Simulation summary

* I41/amd HfSiO4(101) on F-43m ZnSe(110): r2SCAN+rVV10 work of separation 0.581 J/m², shortest distance across 1.98 Å, interface dipole -1.22 eV
* tetragonal Zr₂Si(001)/rhombohedral PdCoO₂(0001), fit 3: r2SCAN+rVV10 work of separation 5.90 J/m², shortest distance across 2.02 Å, contact potential -3.89 eV
* Au(111)/MgWO₄(010) interface: r2SCAN+rVV10 (remark: this method failed a lab check: a work of adhesion's change between two substrates) work of separation 0.520 J/m², work of adhesion (at most twice the metal's surface energy) 0.519 J/m², contact angle 125 degrees
* orthorhombic Ca₂Ge(100)/hexagonal WSe₂(0001): r2SCAN+rVV10 work of separation 0.585 J/m², shortest distance across 2.93 Å, interface dipole -1.48 eV
* monoclinic Ga₄GeO₈(201̄)/hexagonal WSe₂(0001): r2SCAN+rVV10 work of separation 0.249 J/m², shortest distance across 3.02 Å, interface dipole 0.823 eV
* tetragonal Sr₂TiO₄(001)/pyrite-type RuTe₂(100): r2SCAN+rVV10 work of separation 0.413 J/m², shortest distance across 3.17 Å, interface dipole -0.861 eV
* orthorhombic CuTe(001)/defect chalcopyrite ZnIn₂Te₄(100): r2SCAN+rVV10 (remark: this method failed a lab check: work of separation) work of separation 0.180 J/m²
* α-Al(100)/monoclinic Ta₂Te₃(201̄): r2SCAN+rVV10 work of separation 0.501 J/m², shortest distance across 2.79 Å, contact potential -0.607 eV